Calculated properties

HCOOH(ad) → CHOH(ad) + O(ad) on EtCp/Ru(10$\bar{1}$5) (EtCp precoverage 1.8 × 10¹⁴ cm⁻²), cell cross-section 1.69 nm^2 by harmonic transition-state theory on RPBE//rev-vdW-DF2 (remark: any barrier to entering the layer is left out) => log10 of the probability of reaction per impinging gas molecule at 300 °C, provided the layer does not block it -9.6
amorphous indium-gallium oxide (1:5 In:Ga), H atom (neighbours Ga at 1.71 Å (which has 3 O), Ga at 1.71 Å (3 O); nearest O at 2.81 and 2.81 Å) at an O vacancy holding two H (charge +2; as one H on metal and a hydroxyl; the missing O was bonded to 3 Ga; nearest metals Ga at 1.9 Å, Ga at 1.9 Å, Ga at 3.1 Å, Ga at 3.8 Å and Ga at 3.9 Å) by HSE06 on r2SCAN geometries (remark: such values missed their lab check, which had only other elements; a learned potential made the glass) => ²H C_Q 0.075 MHz, quadrupole asymmetry parameter η 0.34
H adsorbed on clean cubic TaN(100), coverage 20.8 nm⁻², reaction H(g) → H(surface), 0.77 nm^2 surface supercell by r2SCAN+rVV10 (remark: not checked against measurements; a rebuilt layer, which a real surface needn't reach; r2SCAN+rVV10's magnetism here may be an artefact; the slab may be too thin; the starting surface has a lower form) => average reaction energy from zero to this coverage -2.81 eV
HfO2 in Pca21, Al on Hf's site next to interstitial H, charge +1, spin 1/2, about C1 symmetry, nucleus: Al with 5 O at 1.85 to 1.97 Å and 1 H at 2.12 Å, part of the defect, 2.47 Å from the atom with the most spin by hybrid DFT (HSE06) (remark: a lower, rearranged state exists; the electron may be partly the host's own; the isotropic part lacks core polarization) => ²⁷Al principal hyperfine constant A$_{ii}$ (smallest in magnitude) -6.76 MHz, ²⁷Al principal hyperfine constant A$_{ii}$ (middle in magnitude) -9.14 MHz, largest-magnitude principal value of the ²⁷Al hyperfine tensor -9.19 MHz
wurtzite InN in P63mc, Mo on In's site, charge +3 by DFT (r2SCAN) => off-centre shift of molybdenum relative to the lattice site 0.01 Å
dissociation of adsorbed CH$_{3}$CH$_{2}$I into adsorbed CH$_{2}$CH$_{2}$I and H on PF$_{3}$-precovered Mo(110) (3.6 PF$_{3}$ per nm²), cell cross-section 1.12 nm^2 by optB88-vdW//rev-vdW-DF2 (remark: the same calculation in rev-vdW-DF2 missed its lab check on clean surfaces' barriers; the saddle is mainly another motion than the bond's breaking; further bonds break past the saddle) => E$_{TS}$ − E$_{IS}$, with the adsorbed reactant as initial state 0.30 eV, reverse activation energy relative to the separately adsorbed products 0.55 eV
reactant complex of the gas-phase protolysis Ni(tmeda)Cl2 + CH3CH(CH3)OH → Ni(CH3CH(CH3)O)(tmeda)Cl + HCl, triplet; tmeda: tetramethylethylenediamine by r2SCAN-D4//ωB97X-D3(BJ) (remark: not checked against measurements) => H − H(separated reactants) at 298 K -60.1 kJ mol⁻¹
α-cristobalite SiO$_{2}$(101) slab bearing 4.9 single silanols (≡Si-OH) per square nanometer of surface, band of the symmetric N-C stretch of CH3 bonded to N (the higher in wavenumber of 2 such; 2 modes per cell) at the reacting site after the step Al-O-H* + Hf(NMe2)4 → Al-O-Hf(NMe2)3* + HNMe2 (earlier: AlMe3 monomer binds at O-H and loses Me as CH4, then H2O replaces the grafted group's Me with OH, releasing CH4 (twice)), supercell cross-section 1.6 nm² by r2SCAN+rVV10 (remark: not checked against measurements; the product may have lower forms) => integrated IR absorption intensity per cell, polarised along the surface normal 130 km/mol
beta-Ga2O3 in C2/m, Li on Ga's site next to Ti on Ga's site, charge 0, spin 1/2, on the Ga site with 4 O at a mean 1.84 Å and the Ga site with 6 O at a mean 2.00 Å, about C1 symmetry, nucleus: Li with 4 O at 1.84 to 1.95 Å, part of the defect, 1.95 Å from the atom with the most spin by DD-PBE0 on HSE06 geometries => a$_{iso}$(⁷Li) -2.87 MHz, ⁷Li dipolar hyperfine coupling T (A∥ = a$_{iso}$ + 2T) 2.87 MHz, ⁷Li quadrupolar coupling constant C$_{Q}$ -0.16 MHz, local spin population from Voronoi analysis -0.003 electrons
free-standing Al$_{2}$O$_{3}$($\bar{2}$01) (θ parent phase, C2/m, thickness of 6 cation layers), 2 HF adsorbed per side per 41 Å², (2×1) surface unit cell, indices of the 11.8 × 2.9 × 5.6 Å bulk cell by LDA on r2SCAN+rVV10 geometries (remark: not checked against measurements) => surface energy γ (mean of both faces, relative to the crystal and free HF at 0 K) -0.47 J/m², ΔE vs. bulk α phase (R$\bar{3}$c) + free HF at 0 K 27.1 meV per cation, parent-crystal energy versus bulk α (corundum, R$\bar{3}$c) phase 127.8 meV per cation, integral adsorption energy per HF, starting from the uncovered film (negative for exothermic uptake) -2.466 eV
slab model of the orthorhombic Pca21 ZrO$_{2}$ (011) surface (free-standing, 8 cation layers), P along c, adsorption of 1 OH⁻ on the P+ surface and 1 H⁺ on the P− surface per 38 Å² by r2SCAN+rVV10 (remark: not checked against measurements; the bare film is only metastable) => reaction energy ΔE per +/− charge pair deposited on the surfaces of the adsorbate-free slab, with H$_{2}$O as reactant (negative if downhill) -2.824 eV
Si(110):H (one H per top Si atom) plus 3.2 nm⁻² of extra H, recoil ejection of H from the surface, outermost H coordinated to 1 Si of the surface, kicked straight out along the normal, lateral cell area 1.25 nm², 0 K by RPBE on r2SCAN geometries (remark: the same calculation in r2SCAN missed its lab check on differences between elements' cohesive energies) => vertical dissociation energy for removing a neutral hydrogen atom at fixed geometry 3.69 eV
wurtzite AlN in P63mc, B on Al's site next to Zr on Al's site, charge +1, atom: B with 4 N at 1.63 to 1.70 Å, part of the defect by DFT (r2SCAN) => ground-state Bader charge of B 2.14 e
the reaction Ir(C2H4)2(Cp)* → Ir(C2H4)2* + (Cp)* on Ir(111) precovered with 5.0 O per nm², 1.61 nm² cell by RPBE//rev-vdW-DF2 (remark: any barrier to entering the layer is left out; the saddle is mainly another motion than the bond's breaking) => apparent activation barrier, referenced to the gas-phase reactant 2.01 eV
regular In-O bond near the interface of Al$_{2}$O$_{3}$-covered In$_{0.5}$Ga$_{0.5}$As(001) (cation-terminated), 0.5 Å into the amorphous Al2O3 from interface 1, the upper cation-terminated (001) face of In0.5Ga0.5As against Al2O3, total charge 0, reaction: among the atoms of In-O + HF, a step that breaks In-O and F-H and forms O-H by r2SCAN + harmonic transition-state theory (remark: one path at one site in one model; a more direct path may be much lower; only H's modes are counted; no tunnelling; not checked against measurements) => kinetic isotope effect on the reverse rate constant, k$_{H}$/k$_{D}$, at 125 °C 1.9, kinetic isotope effect on the reverse rate constant, k$_{H}$/k$_{D}$, at 400 °C 1.5
gaseous BCl2(hmds), name: (bis(trimethylsilyl)amino)dichloroborane by ωB97X-D3(BJ) => distance from the boron centre to a ligand chlorine atom 1.777 Å, B–N distance 1.397 Å, Cl–B–Cl valence angle 114 deg, angle between the B–Cl and B–N bonds 123 deg